DFT results

r²SCAN+rVV10 run on La₂NiGa₆ intermetallic [Fm-3m], (111) surface plane, 10.2 Å thick finished: average DOS within approximately ±0.2 eV of the Fermi level = 0.518 states/eV per atom
PBEsol run on Pd₄Au₅ intermetallic [Immm], (001) surface plane, 11.9 Å thick finished: average DOS within approximately ±0.2 eV of the Fermi level = 0.721 states/eV per atom
HISS run on W5Ag2 [C2/m] finished: average DOS within approximately ±0.2 eV of the Fermi level = 0.370 states/eV per atom
PBEsol run on LaRhSi2 [P21/m], (100) surface, 8.8 Å film finished: average DOS within approximately ±0.2 eV of the Fermi level = 0.501 states/eV per atom